First-principles data

Formula	Space group	System	Method	Remark	E_f [eV]
orthorhombic BaZnOS	Pca21	neutral S-site vacancy (VS), 32-atom cell, from the pure elements	hybrid DFT (HSE06)	doubtful: it includes the strain energy of another functional's geometry	3.73
Ti4C2SbP	P-6m2	neutral Sb-on-P antisite, 32-atom cell, from the pure elements	r²SCAN+SOC	-	2.41
monoclinic yttrium scandium aluminum nitride YSc3Al2N6	C2/m	neutral Al-on-Sc antisite (AlSc) (site 2 of 2), 36-atom cell, from the pure elements	DFT (PBEsol)	doubtful: the cell isn't fully relaxed	2.04
BaO6Br2	C2/c	neutral O vacancy (site 2 of 3), 36-atom cell, from the pure elements	DFT (PBEsol)	-	0.92
trigonal Hf8Ga2C3N3	P-3m1	neutral N-site vacancy (VN) (site 2 of 2), 48-atom cell, from the pure elements	DFT (r2SCAN)	-	4.28
orthorhombic tantalum cobalt boride TaCo2B4	Immm	neutral O interstitial (O(i)), 35-atom cell, from the pure elements	hybrid DFT (HSE06)	doubtful: it includes the strain energy of another functional's geometry	4.22
La2O	P4/mmm	neutral H interstitial, 24-atom cell, La-rich	DFT (PBEsol)	-	-0.77
tetragonal Ca-Au-In-Al compound Ca2Au3InAl4	P-4m2	neutral In self-interstitial (In(i)), 30-atom cell, from the pure elements	PET-OMat-S (machine-learned potential)	-	1.38